Calculations on LaPt2Al2 in P4/mmm with MACE-MPA-0 (machine-learned potential) yield a shear modulus (Hill average) of 45.37 GPa, a Young's modulus (Hill average) of 120.2 GPa, an elastic constant C11 of 160.2 GPa, an elastic constant C12 of 76.87 GPa, an elastic constant C13 of 84.72 GPa and an elastic constant C33 of 228.1 GPa.
With HSE, we obtain for NbVSe₅ in C2 (remark: doubtful: the cell and its end members may not have kept one structure) an energy of mixing from Nb2Se5 and V2Se5 in the C2/c structure of 188.7 meV/atom.
Calculations on ordered AlSe₀.₇₅S₀.₂₅ in Cm with DFT-LDA yield a hole mass (harmonic mean over directions) of 0.424 m_e.
With PET-OMat-S (machine-learned potential), we obtain for GeSi₅ in I-4m2 (ε = -3% along [110], all other strain components zero) an energy relative to the unstrained cell of 8.412 meV/atom and a uniaxial stress, positive in tension of -4.342 GPa.
Calculations on NbPd2 in Immm with r²SCAN yield a density of states within about 0.2 eV of the Fermi level of 0.589 states/eV per atom and a mean Fermi velocity of 5.710 10⁵ m/s.
With optB88-vdW, we obtain for YCoC₂ in Amm2 a volume of 12.1 Å³/atom.
With HSE, we obtain for MgLaNO in Pmc2₁ a theoretical smallest direct gap of 2.168 eV, a shear modulus (Hill average) of 30.14 GPa, a Young's modulus (Hill average) of 81.61 GPa, a Poisson's ratio (Hill average) of 0.354, a longitudinal speed of sound in a polycrystal of 5.213 km/s and a transverse speed of sound in a polycrystal of 2.480 km/s.
Calculations on Hg₃S₂Se in P6₃mc with GGA-PBEsol (remark: doubtful) yield a lattice thermal conductivity across the c axis at 300 K of 0.861 W/(m K).